First-principles data

Al3NSO6 (space group R3m) by r2SCAN → enthalpy of formation -2.38 eV atom⁻¹